pristine copper (111) substrate, surface Cu atom (bonded to 9 Cu, and to S of the adsorbate; level with the adsorbate-free surface's top heavy atom) beside intact adsorbed SF4, adsorption density 1.14 nm⁻² by PBEsol ΔSCF on r2SCAN+rVV10 geometries (remark: its lab check passed, but had no case like this) => Cu 2p3/2 binding energy (referenced to the Fermi level, calibrated to one measured line) 933.01 eV, ΔEB(Cu 2p3/2) relative to the substrate line 0.20 eV